Calculated properties

compound & symmetry & case & functional & remark & E_vac − E_VBM [eV] \\
\hline
As2BaCaCd(100) surface & Cmc2_1, #36 & 8.8 Å thick film & HISS & - & 4.1 \\
FeSSe(010) surface & P2_1/c, #14 & 13.8 Å thick film & DFT (r2SCAN) & - & 5.1 \\
ordered Cd0.6Zn0.4S0.2Se0.8(11-20) surface & R3m, #160 & 6.2 Å thick film & DFT (r2SCAN) & - & 5.9 \\
Ba2SeH2 & P-3m1 & (10-11) surface, 13.9 Å film & DFT-PBEsol & - & 2.9 \\
Pb2S3Sn & - & (100)-oriented slab, approx. thickness: 8 Å, orientation: {110} (parent cubic basis) & r²SCAN+rVV10 & - & 4.6 \\
BaSe2Zn(101) surface & P4_2/m, #84 & 12.8 Å thick film & EV93 & - & 5.1 \\
ordered In0.2Ga0.6Al0.2Sb(010) surface & Cm, #8 & 4.4 Å thick film & r²SCAN+D3(BJ) & - & 5.1 \\
ordered Mg0.5Hg0.5S(010) surface & Cm, #8 & 5.7 Å thick film & WC & - & 5.4 \\
RbLiSe & P4/nmm & (100) surface, 20.5 Å film & SCAN & - & 4.1 \\
CaMnOS(100) surface & Cmc2_1, #36 & 7.5 Å thick film & DFT (r2SCAN) & not the ground state; doubtful: the cells may differ in a second way, such as a distortion that only some of them made, so their differences needn't come from the stated change & 3.8 \\
CdCu2S2SiTe2(110) surface & Fmm2, #42 & 11.5 Å thick film & DFT (r2SCAN) & - & 5.4 \\
ordered In0.2Ga0.8As0.4Sb0.6(100) surface & I-4m2, #119 & 4.3 Å thick film & DFT-PBEsol & - & 4.6 \\
La2O2Pd(100) surface & I4/mmm, #139 & 3.9 Å thick film & AM05 & - & 3.4 \\
CFLaN2(110) surface & P2_1/m, #11 & 6.3 Å thick film & DFT-PBEsol & doubtful: the cells may differ in a second way, such as a distortion that only some of them made, so their differences needn't come from the stated change & 5.5 \\
PtS8Sn3 & R-3m, #166 & 2D form, 2-layer & DFT (LDA) & - & 6.6 \\
RbMo3Se3 & P63/m & (0001) surface, 4.5 Å film & DFT (LDA) & - & 4.6 \\
Cl5Fr2MoO(100) surface & I4mm, #107 & 7.3 Å thick film & DFT (r2SCAN) & - & 5.9 \\
Be2MgS3(010) surface & Cc, #9 & 5.5 Å thick film & PBEsol+D3(BJ) & - & 5.9 \\
ordered Sc0.2In0.8N(100) surface & I4/m, #87 & 10.9 Å thick film & DFT (r2SCAN) & - & 4.4 \\
AgFSrTe(100) surface & P4/nmm, #129 & 10.7 Å thick film & hybrid DFT (HSE06) & - & 3.7 \\
ordered Hf0.5Zr0.5S1.5Se0.5 & C2/m, #12 & 2D form, number of layers: 1 & r²SCAN+rVV10 & - & 6.4 \\
NiS2 & P2_1/c, #14 & 2D form, 2-layer & HISS & - & 6.5 \\
F2H2Sn & P2_1, #4 & 2D form, number of layers: 1 & HSE06+D3(BJ) & - & 6.7 \\
Br3GeIn(10-11) surface & R-3, #148 & 12.2 Å thick film & DFT (r2SCAN) & - & 5.4 \\
ScSe2 & - & neutral Se vacancy (3-fold site) in a sheet, 36-atom cell & HISS & - & 6.8 \\
As2HgK2Na2(11-20) surface & R-3m, #166 & 5.3 Å thick film & HISS & - & 3.3 \\
ordered In0.8Ga0.2P0.8Sb0.2(100) surface & Imm2, #44 & 4.2 Å thick film & DFT (r2SCAN) & - & 4.8 \\
AgScTe2(11-20) surface & R3m, #160 & 8.4 Å thick film & DFT (LDA) & - & 5.6 \\
Sr2HgAsSb & Cmc21 & (100) surface, 9.2 Å film & r²SCAN+D3(BJ) & - & 4.2 \\
CdNaO2Rb(001) surface & C2/c, #15 & 4.8 Å thick film & DFT (r2SCAN) & - & 2.8 \\
Hf3SSe2Te3 & R3 & sheet, 1 layer & BEEF-vdW & doubtful & 5.0 \\
CN2Na2(010) surface & C2/m, #12 & 14.8 Å thick film & DFT-PBEsol & - & 4.4 \\